Calculated properties

HSE06 (relaxed in HSE06) run on Cl-doped amorphous In-Zn-O (one Cl_O, In:Zn = 1:3), at an O site originally bonded to Zn at 1.92 Å, Zn at 1.96 Å, Zn at 1.99 Å, Zn at 2.02 Å, Fermi level at the conduction band minimum, against ½Cl2 and ½O2 (remark: a learned potential made the glass; not checked against measurements; one site in one model; includes a lasting rearrangement of the glass) finished: formation energy (charge +1) = 0.54 eV
LC-ωPBE-D3(BJ)/SMD//B3LYP-D4 run on the aqueous cleavage of the Si-Ge bond of SiF3-GeH3 (a cluster model of SiGe) by HF2⁻, 3 further explicit waters, etchant at 1 mol/L, associative path (remark: this method missed its lab check) finished: Gibbs energy of the reactant complex relative to the separated reactants (25 °C) = 25.3 kJ/mol, Gibbs energy of the first transition state relative to the separated reactants (Si-F forms, 25 °C) = 27.1 kJ/mol, Gibbs energy of the first intermediate relative to the separated reactants (adduct, 25 °C) = -7.1 kJ/mol, Gibbs energy of the second transition state relative to the separated reactants (Si-F forms and H transfer, 25 °C) = 13.8 kJ/mol, Gibbs energy of the second intermediate relative to the separated reactants (adduct, 25 °C) = -0.8 kJ/mol, Gibbs energy of the third transition state relative to the separated reactants (Si-Ge breaks, 25 °C) = 52.9 kJ/mol
HSE06 at r2SCAN's lattice run on wurtzite GaN [P63mc], Ca on Ga's site next to interstitial H, charge 0, Cs symmetry, local vibrational mode: the 3rd highest of 4, a bend or wag of H across its bond to N finished: harmonic wavenumber = 1038 cm-1
LAK on r2SCAN geometries run on InGaZnO4 (amorphous, quench rate = 270 K/ps), O atom (bonded to 3 In and 1 Zn at 1.87 to 2.23 Å), defect-free, quenched sample 2 (remark: such values missed their lab check; a learned potential made the glass) finished: quadrupole coupling C_Q of ¹⁷O = 1.98 MHz
r2SCAN+rVV10 run on C2/m β-Ga2O3 as a free-standing (010) film of 10 cation layers, indexed on a 12.2 × 3.0 × 5.8 Å cell, with 7 H2O taken up on each face per 69 Å² cell (remark: not checked against measurements) finished: mean bond length of O bound to 3 cations (at the surface) = 1.90 Å, mean Bader charge of O bound to 3 cations (at the surface) = -1.30 e, mean bond length of OH bound to 1 cation (at the surface) = 1.90 Å, mean Bader charge of OH bound to 1 cation (at the surface) = -0.68 e, mean bond length of OH bound to 2 cations (at the surface) = 1.93 Å, mean Bader charge of OH bound to 2 cations (at the surface) = -0.66 e
PBEsol on r2SCAN geometries run on Hf (hafnium metal) [P6_3/mmc], W at a substitutional site (remark: not checked against measurements) finished: solution energy (against bulk W) = 1.34 eV
DFT-r2SCAN run on anatase titanium(IV) oxide [I4_1/amd], F substituting for O adjacent to a H interstitial defect, charge +2, C1 but nearly Cs symmetry, atom: the defect's F, with 3 Ti and 2 O as neighbours (remark: the defect's name may not fit its relaxed structure) finished: on-site force constant (stiffest axis, with all other atoms held) = 14.1 eV/Å², on-site force constant (middle axis, with all other atoms held) = 5.59 eV/Å², on-site force constant (softest axis, with all other atoms held) = 2.85 eV/Å²
RPBE on r2SCAN+rVV10 geometries run on single Zr atom on a freestanding 1L graphene sheet with no defects (remark: not checked against measurements; assumes that the spin changes freely) finished: barrier to pass through the sheet from where it lands = 6.46 eV
PBEsol on r2SCAN+rVV10 geometries run on freestanding (101)-oriented ZrO2 thin film 8 cation layers thick, cut from the ferroelectric orthorhombic Pca2_1 phase, polar axis c, 1×2 cell, with 3 × (OH⁻ added on the positive face and H⁺ added on the negative face) per 74 Å² cell (remark: not checked against measurements; sensitive to the arrangement of H) finished: vacuum level at the polarization's positive face minus that at its negative face = 0.84 eV
rev-vdW-DF2 run on reaction Al(CH3CH(CH2)CH3)3* + Co(tmeda)Cl2* → Al(CH3CH(CH2)CH3)3Cl* + Co(tmeda)Cl* on Al/Co-terminated CoAl(110), tmeda: tetramethylethylenediamine (remark: this method puts whole depositions too far uphill) finished: reaction energy (each species adsorbed separately) = -0.41 eV
r2SCAN+rVV10 run on hydroxylated α-cristobalite SiO2(101) (single silanols, 4.9 OH/nm²), C atom (in a molecule with no bond to the surface; bonded to 3 H and C) of intact adsorbed butanal, coverage 0.61 per nm² (remark: at best metastable, as a reacted form is lower) finished: bond length C-H = 1.09 Å, bond length C-C = 1.52 Å, height above the adsorbate-free surface's top heavy atom = 1.9 Å
RPBE run on face-centered cubic iridium, Nb-vacancy complex, in the lowest form on its migration path (remark: a rival form or path lies close; the same calculation in PBEsol missed its lab check) finished: lowest principal value of the elastic dipole (positive if it expands the crystal) = -8.1 eV, middle principal value of the elastic dipole (positive if it expands the crystal) = -4.5 eV, highest principal value of the elastic dipole (positive if it expands the crystal) = -4.0 eV
optB88-vdW//rev-vdW-DF2 run on cymene adsorbed on Ru(0001), cymene: p-cymene (remark: the same calculation in rev-vdW-DF2 missed its lab check) finished: adsorption energy (negative if bound) = -2.52 eV, formation energy (against CH4(g) and H2(g)) = 6.02 eV
PBEsol + non-self-consistent spin-orbit coupling on rescaled r2SCAN geometries run on MoSi2 (moly disilicide) [I4/mmm], unsupported Ø 1.65 nm nanowire with [100] axial orientation, made, 51 atoms per repeat, as Mo17Si34, 300 K, current along the wire (remark: not checked against measurements; functionals differ widely on its moments; its moments gain little, and may vanish with more k-points; the k-mesh may miscount a channel) finished: ballistic conductance (Fermi level shifted by -0.2 eV) = 8.09 G₀, ballistic conductance (Fermi level shifted by -0.1 eV) = 8.12 G₀, ballistic conductance (Fermi level shifted by +0.1 eV) = 6.95 G₀, ballistic conductance (Fermi level shifted by +0.2 eV) = 6.65 G₀
r2SCAN molecular dynamics run on MoS2 (molybdenum(IV) sulfide), struck S lattice atom, 2H polytype, bonded to 3 Mo, 150-atom cell at 0 K, at r2SCAN+rVV10's lattice, kicked about 3° off [000-1], 128° from pointing at a bonded neighbour, on a line that passes 0.2 Å from the Mo atom 4.7 Å ahead (remark: not checked against measurements; from the kinematics of one head-on collision with a free atom) finished: minimum Xe ion energy to give the threshold recoil (for any lasting damage) = 12.6 eV, minimum electron energy to give the threshold recoil (for any lasting damage) = 105 keV
binary-encounter-Bethe (BEB) theory on Hartree-Fock orbitals with an ωB97M-V threshold run on gaseous ZrCpH3, name: (cyclopentadienyl)trihydridozirconium (remark: not checked against measurements; Hartree-Fock's electronic state may differ from DFT's) finished: total electron-impact ionization cross section at 70 eV = 16.1 Å², total electron-impact ionization cross section at 100 eV = 15.5 Å², total electron-impact ionization cross section at 200 eV = 12.2 Å², total electron-impact ionization cross section at 500 eV = 7.07 Å², total electron-impact ionization cross section at 1000 eV = 4.28 Å²
transition-state theory on rev-vdW-DF2//r2SCAN+rVV10 run on amorphous HfO2 with 6.7 OH per nm², pyridine adsorbed, 1.19 nm² cell, gas at 10 Pa (remark: not checked against measurements; one patch of a glass that a learned potential made) finished: log10 of the equilibrium fractional coverage by the intact molecule, ignoring reactions (250 °C) = -2.4
HSE06-D3(BJ)//r2SCAN+rVV10 run on amorphous AlOF, reaction Al* + 3 F* + 3 SiI4(g) → Al vacancy + AlI3(g) + 3 SiFI3(g) at a top Al atom (originally bonded to 4 F and 2 O), in a rebuilt form of the surface, 1.39 nm² cell (remark: r2SCAN+rVV10 missed its lab check on which materials etch; one site of one small amorphous model) finished: overall reaction energy per atom removed = 4.71 eV
r2SCAN-D4//ωB97X-D3(BJ) run on the gas-phase dissociative ionization e⁻ + ZnCl2(NHMe2) → ZnCl(NHMe2)⁺ + Cl + 2 e⁻ (remark: not checked against measurements) finished: thermochemical threshold energy at 0 K = 10.56 eV
DFT-PBEsol run on H–Si(100)(2×1) with one Si–H bond per dimer atom, band of the C-C stretch of CH3 bonded to C (mixed with the wag of CH2 bonded to C and Si; one mode per cell) at the reacting site after the step Si-H* + Si(nPr)Cl3 → Si-Si(nPr)Cl2* + HCl, 1.2 nm² cell (remark: not checked against measurements; the product may have lower forms; rough, from few k-points) finished: infrared intensity (per cell, summed over both in-plane directions) = 3.3 km/mol
DFT-r2SCAN run on rock salt AlN with In on 16.7% of the cation sites, stress-free, one quasi-random Al40In8N48 cell (remark: the same calculation in r2SCAN+rVV10 missed its lab check) finished: energy relative to the wurtzite phase = 532.7 meV per formula unit
scalar-relativistic ωB97M-V run on two-atom system of uncharged N and As in free space, lowest electronic state found, relative to the separate atoms (remark: not checked against measurements) finished: interaction energy (0.4 Å apart) = 921.0 eV, interaction energy (0.45 Å apart) = 655.3 eV, interaction energy (0.5 Å apart) = 477.6 eV, interaction energy (0.6 Å apart) = 269.8 eV, interaction energy (0.7 Å apart) = 162.6 eV, interaction energy (0.8 Å apart) = 99.52 eV
transition-state theory on r2SCAN+rVV10 run on clean Mo(110), MoO2Cl2 adsorbed on a full inhibitor layer of (diethylamino)trimethylsilane (bound by SiMe3(NEt2) → C4H10N* + SiC3H9*; 1.3 per nm²), less one molecule per cell,, 1.54 nm² cell (remark: not checked against measurements; with estimated vibrations) finished: Arrhenius activation energy of molecular desorption (400 °C) = 4.74 eV, log10 of the prefactor of molecular desorption in s⁻¹ (400 °C) = 18.2, log10 of the rate constant of molecular desorption in s⁻¹ (250 °C) = -27.5, log10 of the rate constant of molecular desorption in s⁻¹ (400 °C) = -17.3, log10 of the rate constant of molecular desorption in s⁻¹ (550 °C) = -10.9
DFT (LDA) run on polar orthorhombic (Pca21) ZrO2 with Lu on 3.12% of the cation sites and Nb on 3.12% of the cation sites, stress-free, one quasi-random Zr30LuNbO64 cell, uniform polarization reversal through the tetragonal structure (remark: the same calculation in r2SCAN+rVV10 missed its lab check; real films switch at far lower fields) finished: intrinsic coercive field from the path's steepest slope (forward) = 10.8 MV/cm, intrinsic coercive field from the path's steepest slope (backward) = 10.9 MV/cm